Computed values

Within r²SCAN+rVV10//rev-vdW-DF2, gaseous GaC4Cl2H10N in the saturated vapor over solid Ga2(NHtBu)2Cl4 (crystal of discrete molecules packed in P21/c, 2 f.u. in the primitive cell) (remark: the same calculation in rev-vdW-DF2 missed its lab check on differences between like compounds; melting and decomposition are ignored; a very soft mode may overstate the entropy and pressure) is found to have a mole fraction (at the temperature where the vapor pressure is 1 Torr) of 5e-08.
interstitial boron at the (114)/[1$\bar{1}$0] symmetric tilt boundary in WSi$_{2}$ (C11b structure) (areal solute density 1/0.82 nm⁻²) was studied in DFT (r2SCAN) (remark: not checked against measurements), where its segregation energy from an interstitial site in bulk WSi2 (negative if bound) (most stable site) equals -1.85 eV.
Within DFT-PBEsol, the ledge along [010] on the (100)-oriented surface of Co (cobalt) in No. 225 (6-fold coordinated Co atom (neighbors within 2.94 Å) on the stepped (301) surface with 5.2 Å wide terraces and unreconstructed single-layer steps) is found to have an outward displacement from the bulk site (normal to the vicinal surface) of -0.13 Å, a mean change in its bond lengths from the bulk of -3.0 %, a centre of its occupied d states (relative to the Fermi level) of -2.05 eV and an atomic magnetic moment of 1.89 μB.
Ir on Ti's site in rutile TiO2 in P42/mnm (charge +3, spin 1, about D2h symmetry, nucleus: Ir with 6 O at 1.88 to 1.89 Å, part of the defect and with the most spin) was studied in PBEsol on HSE06 geometries (remark: transition-metal guests' couplings missed their lab check; the ground state is unsure; much of the isotropic part may be the PAW potential's error; the PAW potential made test molecules' isotropic parts too large; the orbital term is left out, and may be large; the isotropic part lacks core polarization), where its isotropic ¹⁹³Ir hyperfine coupling a equals -46.3 MHz.
Within B2GP-PLYP-D3(BJ)//ωB97X-D3(BJ), the gas-phase dissociative electron attachment e⁻ + Mg(OH)(hfac) → Mg(OH) + hfac⁻ (hfac: hexafluoroacetylacetonato) (remark: not checked against measurements) is found to have a thermochemical threshold energy at 0 K of 1.35 eV.
wet-etch cleavage of the Ge–O bond of Ge(GeH$_{3}$)$_{2}$(OH)–OGeH$_{3}$ (Ge native-oxide cluster model) by HCl(aq) (3 additional explicit water molecules, 1 M preassociated etchant, associative pathway) was studied in ωB97M-V/SMD//B3LYP-D4 (remark: this method missed its lab check), where its Gibbs energy of the reactant complex relative to the separated reactants (25 °C) equals 7.5 kJ/mol, its Gibbs energy of the first transition state relative to the separated reactants (Ge-Cl forms and H transfer, 25 °C) equals 18.0 kJ/mol, its Gibbs energy of the intermediate relative to the separated reactants (adduct, 25 °C) equals 4.6 kJ/mol and its Gibbs energy of the product complex relative to the separated reactants (25 °C) equals -7.1 kJ/mol.
Within HSE06-D3//r²SCAN+rVV10, Zr(NEtMe)4 adsorbed on hydroxylated bixbyite In2O3(111), with 3.4 bridging OH per nm² (intact molecule, surface coverage 0.56 nm^-2) (remark: not checked against measurements; at best metastable, as a reacted form is lower in r2SCAN+rVV10; a bond of the surface opens) is found to have an adsorption energy (negative if bound) of -1.92 eV.
the dissociation of adsorbed Al(CH$_{3}$)$_{2}$Cl into adsorbed Al(CH$_{3}$)$_{2}$ and Cl on PF$_{3}$-precovered Al/Rh-terminated RhAl(110) (3.0 PF$_{3}$/nm²) (slab area 1.01 × 10⁻¹⁴ cm² per cell) was studied in harmonic transition-state theory on RPBE//rev-vdW-DF2 (remark: the saddle has no imaginary mode on a rigid slab; may be too fast, as any rise to the separated fragments isn't counted), where its log10 of the reaction probability per collision from the gas (300 °C, if the layer doesn't block it) equals -9.7.
Within DFT (r2SCAN), a P dopant on an O site (P$_\text{O}$) in ZnO (zinc oxide) (net magnetization 0 μB (q = +7), 1 μB (q = +6)) (remark: it has rearranged away from the named sites; the same atoms are lower as another defect; an unsure charge correction; one charge would lose its carrier to a band; from an extrapolated curve; such values missed their lab check) is found to have a relaxation energy (charge +6, from the geometry of charge +7) of 1.03 eV.
A Pb dopant on a C site (Pb$_\text{C}$) in zinc-blende silicon carbide (net charge: +3, unpaired electrons: 3, free-carrier scattering omitted) was studied in r²SCAN + T-matrix and Boltzmann transport (remark: this method missed its lab check on dopants that give free carriers; the defect's scattering is probably a little low; leaves out scattering by the defect's spin or reorientation), where its lattice thermal conductivity at 300 K (1e17 defects/cm³) equals 502 W/(m K), its lattice thermal conductivity at 300 K (1e18 defects/cm³) equals 480 W/(m K), its lattice thermal conductivity at 300 K (1e19 defects/cm³) equals 368 W/(m K) and its lattice thermal conductivity at 300 K (1e20 defects/cm³) equals 149 W/(m K).
A Sb dopant on a Mg site (Sb$_\text{Mg}$) in ordered Mg$_{0.75}$Cd$_{0.25}$Te in No. 215 (alloy with ordered site occupancies) was studied in hybrid DFT (HSE06) (remark: spin-orbit coupling matters here, and is left out; the host's gap may be too narrow), where its transition level above valence band (+1/0) equals 1.73 eV, its transition level below conduction band (+1/0) equals 1.02 eV, its transition level above valence band (0/-1) equals 2.19 eV and its transition level below conduction band (0/-1) equals 0.56 eV.
interstitial O near the Al$_{2}$O$_{3}$/Al$_{0.25}$Ga$_{0.75}$N(0001) interface (5.4 Å into the Al0.25Ga0.75N from interface 2, the N face, (000-1), of Al0.25Ga0.75N against Al2O3, bonded to 2 Al + 2 Ga at charge +2, bonded to 2 Al + 1 N at charge 0) was studied in HISS (remark: one site in one model; includes a wider rearrangement of the stack; the defect moves or rebonds away from this site; the same calculation in HSE06 missed its lab check), where its effective correlation energy U (charge +1) equals -0.17 eV.